DFT (PBEsol) predicts that tetragonal Sc$_2$AgRh (space group P4/mmm, #123) has a speed of sound (longitudinal, polycrystalline) of 4.978 km s⁻¹, a v$_t$ (polycrystal) of 2.401 km s⁻¹ and a θ$_D$ from the mean sound velocity of 308.6 K.